First-principles data

compound, symmetry, theory, states at the Fermi level per eV per atom of its element (Sc 3d), states at the Fermi level per eV per atom of its element (Ge 4s), states at the Fermi level per eV per atom of its element (Ge 4p), states at the Fermi level per eV per atom of its element (As 4s), states at the Fermi level per eV per atom of its element (As 4p), states at the Fermi level per eV per atom of its element (S 3p)
Sc6Ge2AsS3, C2/m, r2SCAN, 0.31, 0.001, 0.13, 0.001, 0.056, 0.041